Task: estimate the HISS result for In2Al2P3Sb (space group Amm2).
Answer: calculated minimum direct band gap 1.622 eV